{"compound": "InGa3SbAs3", "space_group": "Pm", "method": "HSE06", "mean electron effective mass [electron masses]": 0.05}
{"compound": "Sr2CaMgO4", "space_group": "Cmmm", "method": "LDA", "mean electron effective mass [electron masses]": 0.33}
{"compound": "Na2YAgI5Br", "space_group": "P1", "method": "r²SCAN", "remark": "doubtful", "mean electron effective mass [electron masses]": 1.33}
{"compound": "Ge2Sn2S3Se", "space_group": "R3m", "method": "MS-PBEl", "mean electron effective mass [electron masses]": 0.18}
{"compound": "BaCu2TiTe3Se", "space_group": "P1", "method": "PBEsol", "remark": "doubtful", "mean electron effective mass [electron masses]": 0.87}
{"compound": "NaRhS2", "space_group": "P-3m1", "method": "PBEsol", "mean electron effective mass [electron masses]": 0.35}
{"compound": "RbGeH2", "space_group": "C2", "method": "HSE06", "mean electron effective mass [electron masses]": 0.42}
{"compound": "BaSr3S4", "space_group": "Cmmm", "method": "HSE06", "remark": "doubtful", "mean electron effective mass [electron masses]": 0.42}
{"compound": "RbOsF6", "space_group": "R-3", "method": "PBEsol", "remark": "doubtful", "mean electron effective mass [electron masses]": 5.92}
{"compound": "LiCa2PO", "space_group": "P4/mmm", "method": "LDA", "mean electron effective mass [electron masses]": 0.19}
{"compound": "Cs3Rb3H3Br2Cl", "space_group": "Cm", "method": "PBEsol", "mean electron effective mass [electron masses]": 0.48}
{"compound": "Na2ScSbSe4", "space_group": "P2/m", "method": "PBEsol", "remark": "doubtful", "mean electron effective mass [electron masses]": 0.21}
{"compound": "Rb2CaBrClI2", "space_group": "Immm", "method": "mTASK", "mean electron effective mass [electron masses]": 0.95}
{"compound": "SrY2F8", "space_group": "C2/m", "method": "r²SCAN", "mean electron effective mass [electron masses]": 1.02}
{"compound": "Pb2Cd3SSe4", "space_group": "Imm2", "method": "optB86b-vdW", "mean electron effective mass [electron masses]": 0.23}
{"compound": "ZnCd3SeTe3", "space_group": "R3m", "method": "r²SCAN", "mean electron effective mass [electron masses]": 0.10}